Calculated properties

Rb<sub>3</sub>RhH<sub>6</sub> (#225) was studied in GGA-PBEsol (remark: without LO-TO splitting), where its highest phonon wavenumber at q = 0 (without LO–TO splitting) equals 1917 1/cm. Within PET-OMAD-S (machine-learned potential), PbCd3S4 (Cm) (remark: without LO-TO splitting) is found to have a highest phonon wavenumber at q = 0 (without LO–TO splitting) of 308 1/cm.